Computed values

When the recoil ejection of Si from the surface of Si(100)-(2×1) with one OH and one H on each dimer, all OH on the same side of the dimer row (kick along the outward normal to the Si atom, which has 4 Si-Si bonds to the surface and lies 3.26 Å below the highest atom, 1.18 nm² cell at 0 K, one trajectory after a recoil of 14.11 eV) is calculated with r2SCAN molecular dynamics, the greatest force pulling the Si back is 6.03 eV/Å, the rise of the Si at the greatest force is 0.80 Å, the angle of its flight from the normal (as the Si comes clear) is 31 degrees, the kinetic energy of its lateral motion (as the Si comes clear) is 0.50 eV, the kinetic energy of the slab (as the Si comes clear) is 1.62 eV and the largest displacement in the slab (as the Si comes clear) is 3.41 Å.